r2SCAN meta-GGA predicts that V2Co4Ni3 (C2/m, monoclinic) has a first-neighbor distance r(Co–Co) of 2.45 angstrom, a NN Co–Ni separation of 2.47 angstrom and a NN V–Co separation of 2.48 angstrom.